Calculated properties

We ran DFT (PBEsol) on a neutral Sr-site vacancy (V(Sr)) in NiSrSi2 (R3m, No. 160) (supercell of 32 atoms) and found that its electronic density of states near the Fermi level (within about 0.4 eV) is 0.323 states/eV per atom.
When the neutral Mg self-interstitial (Mg(i)) in CuSc2Mg2 (I4/mmm, No. 139) (supercell of 25 atoms) is calculated with r2SCAN+rVV10 (remark: doubtful: the average over energy may be far from the value at the Fermi level itself, and can even change the other way), the electronic density of states near the Fermi level (within about 0.4 eV) is 0.727 states/eV per atom.
When a neutral Cu-site vacancy (V(Cu)) (10-fold site) in CuMgAs (P3m1, No. 156) (supercell of 54 atoms) is calculated with r2SCAN+rVV10 (remark: doubtful: the average over energy may be far from the value at the Fermi level itself, and can even change the other way), the electronic density of states near the Fermi level (within about 0.4 eV) is 0.069 states/eV per atom.
We ran r2SCAN meta-GGA on ZrNbSi2Bi2 (P4mm) and found that its electronic density of states near the Fermi level (within about 0.4 eV) is 0.353 states/eV per atom.
We ran HSE06 hybrid DFT on a neutral Ag-on-Au antisite in CaYAuAg (F-43m) (32-atom cell) and found that its electronic density of states near the Fermi level (within about 0.4 eV) is 0.560 states/eV per atom.
When a neutral Hf-site vacancy (V(Hf)) (next to 5 Ge, 6 Hf and 4 Ti) in Ti5Hf5Ge6 (Amm2, No. 38) (supercell of 32 atoms) is calculated with DFT (PBEsol), the electronic density of states near the Fermi level (within about 0.4 eV) is 0.607 states/eV per atom.
When Co substituting for Fe in Fe2GaSi (P4/mmm) (1 in 16) is calculated with DFT (PBEsol), the electronic density of states near the Fermi level (within about 0.4 eV) is 0.790 states/eV per atom and the highest spin moment of any atom is 0.000 μ_B.
We ran r2SCAN meta-GGA on vanadium-site Ni (Ni(V)) in A15 PdV3 (1-in-24 replacement) and found that its electronic density of states near the Fermi level (within about 0.4 eV) is 1.204 states/eV per atom.